Computed values

With r²SCAN with HSE06 band edges, we obtain for a Ba_Al center in ordered Ga0.75Al0.25P (P-43m, no. 215) (alloy with an ordered atomic arrangement) (remark: this method missed its lab check on levels) a zero phonon line (electron capture at charge 0) of 1.27 eV, a relaxation energy (electron capture at charge 0) of 0.30 eV, a mean phonon energy (electron capture at charge 0) of 19 meV, a lower bound on the Huang Rhys factor (electron capture at charge 0) of 15.5, a classical barrier to nonradiative capture (electron capture at charge 0) of 0.78 eV and an emission width at 300 K (electron capture at charge 0) of 0.30 eV. Calculations on a Ca_Al center in AlSb (aluminum antimonide) (F-43m, no. 216) with r²SCAN+rVV10 with HSE06 band edges (remark: this method missed its lab check on levels) yield a zero phonon line (electron capture at charge 0) of 1.37 eV. Calculations on Pt on Te's site in α-TeO2 (P41212) with HSE yield a zero phonon line (electron capture at charge -1) of 2.58 eV, a relaxation energy (electron capture at charge -1) of 1.24 eV, a mean phonon energy (electron capture at charge -1) of 55 meV, a lower bound on the Huang Rhys factor (electron capture at charge -1) of 22.6, a classical barrier to nonradiative capture (electron capture at charge -1) of 0.36 eV and an emission peak if radiative (electron capture at charge -1) of 1.34 eV. With HSE, we obtain for a W_Bi center in tellurobismuthite (bismuth telluride) (remark: this method missed its lab check on levels) a zero phonon line (electron capture at charge +1) of 0.69 eV, a relaxation energy (electron capture at charge +1) of 0.11 eV, an emission peak if radiative (electron capture at charge +1) of 0.58 eV and an emission width at 300 K (electron capture at charge +1) of 0.18 eV. Calculations on Ir on Sc's site in cubic Sc2O3 (Ia-3) (on the 8a site with 6 O neighbours at a mean 2.12 Å) with DD-RSH-CAM yield a zero phonon line (electron capture at charge +1) of 4.18 eV, a relaxation energy (electron capture at charge +1) of 1.04 eV, a mean phonon energy (electron capture at charge +1) of 81 meV, a lower bound on the Huang Rhys factor (electron capture at charge +1) of 12.8, a classical barrier to nonradiative capture (electron capture at charge +1) of 2.37 eV and an emission peak if radiative (electron capture at charge +1) of 3.14 eV.